Crystal	Space group	System	Method	Remark	Density of states within about 0.2 eV of the Fermi energy [states/eV per atom]
(001)-oriented YbPtGe surface	Pnma, #62	thickness t = 7.4 Å	r²SCAN	doubtful	2.309
(110)-oriented Mg₅Zn surface	P4/mmm, #123	thickness t = 11.2 Å	r2SCAN-L	-	0.501
TaRu5Si4	P4/mmm	(110) surface, 8.2 Å film	r2SCAN+D3(BJ)-ATM+SOC	-	0.396
Sc5Ag4Zn	P4/mmm	(101) surface, 6.6 Å film	SOGGA	doubtful	1.049